First-principles data

thortveitite-type In2Ge2O7 by r²SCAN → formation energy -1.84 eV per atom